First-principles data

When the band of the C-O stretch of CO bonded to Ru (the lower in wavenumber of 2 such; one mode per cell) at the reacting site after the step Ru(chd)(CO)3 → Ru(chd)(CO)2* + CO (chd = 1,3-cyclohexadiene) on (101) surface of α-cristobalite SiO2 with 4.9 Q³ silanols/nm² (1.6 nm² cell) is calculated with DFT-PBEsol (remark: the product may have lower forms), the mean length of the stretching bonds is 1.175 Å.